Compound & Symmetry & Theory & Volume [Å³ per atom] \\
\hline
Sc4Ta4Sn3Ge & I4mm & PET-OMat-S (machine-learned potential) & 21.0 \\
In$_5$NP$_2$As$_2$ & R3m, No. 160 & AM05 & 25.0 \\